{"formula": "InP:Ca (F-43m, [Ca] = 1.2×10²¹ cm⁻³, 6.25% of the In sublattice)", "case": "non-SOC calculation, ordered array of charge-neutral dopants, undoped r2SCAN+rVV10 cell parameters", "xc": "LAK on r2SCAN geometries", "remark": "not checked against measurements", "M_rms·V_cell for dopant scattering of holes (q = 0.76 Å⁻¹, states 0.25 eV from E_v) [eV Å³]": 42}
{"formula": "heavily doped Si (Fd-3m) with Be substituting for 1.56% of the host atoms (7.7×10²⁰ cm⁻³)", "case": "neutral dopants on a regular lattice, r2SCAN cell of the dopant-free crystal, SOC off", "xc": "LAK on r2SCAN geometries", "remark": "not checked against measurements", "M_rms·V_cell for dopant scattering of holes (q = 0.58 Å⁻¹, states 0.29 eV from E_v) [eV Å³]": 110}
{"formula": "P-4m2 InAlP2 doped with 3.4×10^20 cm^-3 C on P sites (1.56% substitution)", "case": "ordered alloy phase, periodic dopants in the neutral charge state, undoped r2SCAN lattice vectors, spin-orbit effects omitted", "xc": "LAK on r2SCAN geometries", "remark": "not checked against measurements", "M_rms·V_cell for dopant scattering of holes (q = 0.48 Å⁻¹, states 0.17 eV from E_v) [eV Å³]": 55}
{"formula": "ZnTe (space group F-43m) doped with 2.8×10²⁰ cm⁻³ P occupying 1.56% of the Te sublattice", "case": "non-SOC calculation, ordered array of charge-neutral dopants, undoped r2SCAN+rVV10 cell parameters", "xc": "LAK on r2SCAN geometries", "remark": "not checked against measurements", "M_rms·V_cell for dopant scattering of holes (q = 0.45 Å⁻¹, states 0.14 eV from E_v) [eV Å³]": 19}
{"formula": "heavily Al-doped Si3Ge (P-4m2) with 0.521% substitution on the Si sublattice (1.9×10²⁰ cm⁻³)", "case": "ordered alloy host, neutral dopants in a periodic supercell, site with 2 Si and 2 Ge neighbors, lattice fixed at undoped r2SCAN values, C_2v site, without spin-orbit coupling", "xc": "TASK on r2SCAN geometries", "remark": "not checked against measurements; another form is close in energy, and other methods may prefer it", "M_rms·V_cell for dopant scattering of holes (q = 0.40 Å⁻¹, states 0.08 eV from E_v) [eV Å³]": 220}
{"formula": "InSb (space group F-43m) doped with 4.5×10²⁰ cm⁻³ Be occupying 3.12% of the In sublattice", "case": "non-SOC calculation, ordered array of charge-neutral dopants, undoped r2SCAN+rVV10 cell parameters", "xc": "TASK on r2SCAN geometries", "remark": "not checked against measurements", "M_rms·V_cell for dopant scattering of holes (q = 0.48 Å⁻¹, states 0.25 eV from E_v) [eV Å³]": 44}
{"formula": "CdTe (space group F-43m) doped with 2.3×10²⁰ cm⁻³ N occupying 1.56% of the Te sublattice", "case": "non-SOC calculation, ordered array of charge-neutral dopants, undoped r2SCAN+rVV10 cell parameters", "xc": "LAK on r2SCAN geometries", "remark": "not checked against measurements", "M_rms·V_cell for dopant scattering of holes (q = 0.42 Å⁻¹, states 0.12 eV from E_v) [eV Å³]": 9}